Computed values

According to PET-OMAD-S (machine-learned potential), K2HfNbO6 in Fm-3m has a shear modulus (Hill average) of 88.86 GPa, a Young's modulus (Hill average) of 224.9 GPa, an elastic constant C11 of 358.4 GPa, an elastic constant C12 of 60.84 GPa, an elastic constant C44 of 62.09 GPa and a Poisson's ratio (Hill average) of 0.266.
At the Stillinger-Weber (force field) level, Hg5 S3 Se1 Te1 in R3m shows a shear modulus (Hill average) of 18.98 GPa, a Young's modulus (Hill average) of 51.30 GPa, an elastic constant C11 of 82.79 GPa, an elastic constant C12 of 44.62 GPa, an elastic constant C13 of 42.94 GPa and an elastic constant C33 of 91.52 GPa.
At the Stillinger-Weber (force field) level, Hg4 S3 Te1 in P-4m2 shows a shear modulus (Hill average) of 19.22 GPa, a Young's modulus (Hill average) of 52.05 GPa, an elastic constant C11 of 82.08 GPa, an elastic constant C12 of 42.40 GPa, an elastic constant C13 of 51.28 GPa and an elastic constant C33 of 80.91 GPa.
At the GFN1-xTB (tight binding) level, Al5 As1 P4 in I-4m2 shows a shear modulus (Hill average) of 36.08 GPa, a Young's modulus (Hill average) of 92.21 GPa, an elastic constant C11 of 124.9 GPa, an elastic constant C12 of 29.27 GPa, an elastic constant C13 of 53.44 GPa and an elastic constant C33 of 100.6 GPa.
According to GFN1-xTB (tight binding), Si4GeSn3 in Cmm2 (remark: doubtful: this method may have relaxed the cell to another structure than the given one) has a shear modulus (Hill average) of 24.37 GPa and a Young's modulus (Hill average) of 65.29 GPa.
At the PET-OMAD-S (machine-learned potential) level, HfZr3Cu2 in P4mm shows a shear modulus (Hill average) of 38.67 GPa, a Young's modulus (Hill average) of 103.6 GPa, an elastic constant C11 of 149.1 GPa, an elastic constant C12 of 75.23 GPa, an elastic constant C13 of 95.66 GPa and an elastic constant C33 of 133.8 GPa.
According to PET-OMat-S (machine-learned potential), C2 Ga1 Ge1 W4 in P-6m2 has a shear modulus (Hill average) of 65.93 GPa, a Young's modulus (Hill average) of 178.6 GPa, an elastic constant C11 of 278.9 GPa, an elastic constant C12 of 125.0 GPa, an elastic constant C13 of 196.0 GPa and an elastic constant C33 of 269.5 GPa.
At the MACE-MPA-0 (machine-learned potential) level, Al1 Ga2 Li3 O6 in P-31m shows a shear modulus (Hill average) of 55.93 GPa, a Young's modulus (Hill average) of 146.0 GPa and a Poisson's ratio (Hill average) of 0.305.
According to PET-OMat-S (machine-learned potential), P3 Sb1 Y4 in Cmmm has a shear modulus (Hill average) of 47.80 GPa, a Young's modulus (Hill average) of 118.4 GPa, a Poisson's ratio (Hill average) of 0.238, a longitudinal speed of sound in a polycrystal of 5.362 km/s, a transverse speed of sound in a polycrystal of 3.143 km/s and an elastic Debye temperature of 357.4 K.
According to PBEsol, Li2ZnBr2Cl2 in Cmm2 has a shear modulus (Hill average) of 6.65 GPa, a Young's modulus (Hill average) of 17.53 GPa, a highest zone-centre vibration of the computed cell of 369.6 cm⁻¹, an energy of mixing from Li2ZnBr4 and Li2ZnCl4 in the P-42m structure of -0.033 meV/atom, a Poisson's ratio (Hill average) of 0.318 and a longitudinal speed of sound in a polycrystal of 2.881 km/s.
According to PET-OMAD-S (machine-learned potential), Ta2NbPd6Al3 in Cmmm has a shear modulus (Hill average) of 69.26 GPa, a Young's modulus (Hill average) of 184.5 GPa, a highest zone-centre vibration of the computed cell of 334.6 cm⁻¹, an energy of mixing from NbPd2Al and TaPd2Al in the P4/mmm structure of -1.404 meV/atom, a Poisson's ratio (Hill average) of 0.332 and a longitudinal speed of sound in a polycrystal of 5.019 km/s.
At the GFN1-xTB (tight binding) level, In5As4P in Imm2 shows a shear modulus (Hill average) of 15.76 GPa, a Young's modulus (Hill average) of 43.17 GPa, a highest zone-centre vibration of the computed cell of 330.6 cm⁻¹, a Poisson's ratio (Hill average) of 0.370, a Vickers hardness (empirical estimate) of 2.380 GPa and a longitudinal speed of sound in a polycrystal of 3.751 km/s.
At the PET-OMAD-S (machine-learned potential) level, KTlBr2 in P4/mmm shows a shear modulus (Hill average) of 7.52 GPa, a Young's modulus (Hill average) of 19.88 GPa, a highest zone-centre vibration of the computed cell of 115.9 cm⁻¹, an energy of mixing from KBr and TlBr in the Fm-3m structure of -4.282 meV/atom, a Poisson's ratio (Hill average) of 0.322 and a longitudinal speed of sound in a polycrystal of 2.451 km/s.
According to optB88-vdW, Ba2 N4 Sn1 Zr1 in I-4 has a shear modulus (Hill average) of 28.22 GPa, a Young's modulus (Hill average) of 75.57 GPa, an elastic constant C11 of 171.1 GPa, an elastic constant C12 of 57.84 GPa and an elastic constant C13 of 66.70 GPa.
According to PET-OMat-S (machine-learned potential), Al1 B2 Ga1 P4 in Pm has a shear modulus (Hill average) of 70.42 GPa, a Young's modulus (Hill average) of 172.6 GPa, a Poisson's ratio (Hill average) of 0.226, a Vickers hardness (empirical estimate) of 10.63 GPa, a longitudinal speed of sound in a polycrystal of 7.982 km/s and a transverse speed of sound in a polycrystal of 4.750 km/s.
According to PET-MAD-S 1.6 (machine-learned potential), Bi1 K2 Sc1 Te4 in P2/m has a shear modulus (Hill average) of 18.08 GPa, a Young's modulus (Hill average) of 44.99 GPa, a Poisson's ratio (Hill average) of 0.244, a longitudinal speed of sound in a polycrystal of 3.268 km/s, a transverse speed of sound in a polycrystal of 1.901 km/s and an elastic Debye temperature of 192.0 K.